Calculated properties

Q: What does HSE06 give for La$_2$MgTiO$_6$ in R$\bar{3}$, rhombohedral?
A: The calculated min. direct gap is 5.02 eV.

Q: What does r2SCANh give for BaPdS$_2$ in Cmcm, orthorhombic?
A: The calculated min. direct gap is 1.13 eV, the calculated band-gap energy (incl. SOC) is 1.13 eV, the volumetric mass density is 4.95 g/cc and the signed distance to the hull of all other phases (positive above) is 0 meV/atom.